Calculated properties

compound  space group  functional  result
Al4Se11Si2Te3Tl8  P1  r²SCAN+rVV10  density ρ 6.13 g/cm³; formation energy with respect to competing phases 32 meV atom⁻¹; cohesive energy 3.52 eV atom⁻¹
InP2Rh2  I4/mmm  r²SCAN+rVV10  density ρ 6.63 g/cm³; formation energy with respect to competing phases 248 meV atom⁻¹; cohesive energy 4.72 eV atom⁻¹; N(EF) 0.27 per eV per atom
AsLaRh2  Cmcm  r²SCAN+rVV10  density ρ 9.07 g/cm³; formation energy with respect to competing phases -14 meV atom⁻¹; cohesive energy 5.73 eV atom⁻¹; N(EF) 0.40 per eV per atom
Co5Ga4Ge  R-3m  r2SCAN  density ρ 9.17 g/cm³; formation energy with respect to competing phases 32 meV atom⁻¹; cohesive energy 4.03 eV atom⁻¹; N(EF) 0.25 per eV per atom
TaSn2  Fddd  r2SCAN  density ρ 10.36 g/cm³; formation energy with respect to competing phases 47 meV atom⁻¹; cohesive energy 4.82 eV atom⁻¹; N(EF) 0.51 per eV per atom
Ba3CaO10RuSn2  P-1  r2SCAN  density ρ 6.53 g/cm³; formation energy with respect to competing phases 79 meV atom⁻¹; cohesive energy 5.27 eV atom⁻¹; N(EF) 0.12 per eV per atom
CsCuHfTe3  Cmcm  r²SCAN+rVV10  density ρ 6.64 g/cm³; formation energy with respect to competing phases -21 meV atom⁻¹; cohesive energy 4.11 eV atom⁻¹
Al16As15Ge  I-43m  r2SCAN  density ρ 3.68 g/cm³; formation energy with respect to competing phases 32 meV atom⁻¹; cohesive energy 3.82 eV atom⁻¹; N(EF) 0.21 per eV per atom